We ran r²SCAN ΔSCF on r²SCAN+rVV10 geometries on a surface Zn atom (bonded to 4 O; 1.4 Å below the adsorbate-free surface's top heavy atom; one of 3 alike) beside intact adsorbed SiMe2(NMe2)2 on hydroxylated wurtzite ZnO(0001), with 5.6 bridging OH per nm² (coverage 0.92 per nm²) (remark: its lab check passed, but had no case like this; the slab has an unscreened polarization field; a bond of the surface opens) and found that its screening component of the substrate-referenced zinc 2p3/2 binding-energy shift is 0.16 eV.